First-principles data

Formula, Space group, Functional, Remark, Hole effective mass m_h* harmonically averaged over directions [m0]
Br6GeRbSc, P312, DFT (LDA), doubtful, 4.844